Computed values

transition-state theory on ωB97M-V//r2SCAN+rVV10 gives the reaction Ru(tmm)(CO)3 → Ru(tmm)(CO)2* + CO (Ru(tmm)(CO)3 = tricarbonyl(trimethylenemethane)ruthenium) at a full inhibitor layer of (dimethylamino)trimethylsilane (bound by SiMe3(NMe2) + H* → SiC3H9* + C2H7N; 2.8 per nm²) on amorphous SiO₂ film surface with an areal OH density of 4.1/nm² (supercell area 1.45 nm², p_gas = 10 Pa) (remark: not checked against measurements; from a constrained structure, not a true saddle; one patch of a glass that a learned potential made; the final products' energy is unknown; the slab has a lower form; with estimated vibrations) a log10(r_net / s⁻¹) per site at 150 °C, competing reactions neglected of -29.6, a log10(r_net / s⁻¹) per site at 250 °C, competing reactions neglected of -24.3 and a log10(r_net / s⁻¹) per site at 350 °C, competing reactions neglected of -20.7.